Simulation summary

* pseudobrookite ferric titanate: r2SCAN phonon MFP at 50% of cumulative κL at room temperature from the Boltzmann transport equation with r2SCAN 72.0 nm, four-phonon scattering fraction for heat-carrying modes at room temperature from the Boltzmann transport equation with r2SCAN 9.3 %
* monoclinic Ca2Ti3O8 (calcium titanium oxide) (C2/m, no. 12): r2SCAN+U+rVV10 atomic volume 12 Å^3/atom